Nb2PtSe2S4 (space group C2/m, monoclinic) | r2SCAN+rVV10 | unscreened Drude ħω_p 2.31 eV | lowest of the three principal unscreened plasma energies 0.33 eV | lowest plasmon energy 21.67 eV | solar absorptance at zero transmittance 65 % | visible transmittance T_vis at a film thickness of 10 nm 43 % | width of the photon-energy range with hyperbolic dispersion 0.62 eV
MgRh2Te (space group P4/mmm, tetragonal) | DFT (r2SCAN) | atomic volume 16.1 A^3/atom
La2MgRh4Sb3 (space group P-4m2, tetragonal) | DFT (r2SCAN) | electron occupation of the 5s subshell per antimony atom 1.5 | centre of gravity of the occupied Sb 5s states with respect to the Fermi energy -10.32 eV | electron occupation of the 5p subshell per antimony atom 3.4 | centre of gravity of the occupied Sb 5p states with respect to the Fermi energy -3.85 eV
Y2RhAu3Al4 (space group P-4m2, tetragonal) | DFT (r2SCAN) | small-sphere absorption in water over the 400–700 nm range 22 μm²/μm³ | small-sphere absorption in water over the 700–1350 nm range 6.3 μm²/μm³
NaUO2F2 (space group P2_1/c, monoclinic) | r2SCAN+U | electron band mass 8.80 m₀
In2Sn2Te5 (space group C2/m, monoclinic), 119Sn Mössbauer effect | r2SCAN+rVV10 | Sn IS vs. CaSnO3 or SnO2 3.46 mm/s | quadrupole splitting ΔE_Q of Sn -0.20 mm/s | principal EFG component V_zz at the Sn site 2.42 ×10²¹ V/m² | asymmetry parameter η of the Sn EFG tensor 0.34
TlCrTe2 (space group P-3m1) | r2SCAN+rVV10 | bulk modulus B_0 44 GPa
Sr11In3Al4 (space group Fm-3m, cubic) | DFT (r2SCAN) | magnetic moment 0.00 Bohr magnetons per atom
RaPaO3 (space group Pnma, orthorhombic) | DFT (r2SCAN) | electron DOS effective mass 0.36 m₀ | effective conduction band density of states (300 K) 5.4e+18 cm^-3 | CB1–CB2 separation within the CBM spin channel 0.27 eV | density of states effective mass of holes 37 m₀ | VB effective density of states at 300 K 5.7e+21 cm^-3 | ΔE to next VB (same spin) 0.00 eV
La2Pd4AgAl3 (space group P-4m2) | DFT (r2SCAN) | R(450 nm) 48 % | R(550 nm) 57 % | R(633 nm) 62 % | R(650 nm) 62 %
RbIn2NpI6 (space group R3), 237Np Mössbauer spectrum | DFT (r2SCAN) | Np isomer shift relative to NpAl2 29 mm/s
Zr6GaSn (space group Pm-3, cubic) | DFT (r2SCAN) | bulk modulus B_0 105 GPa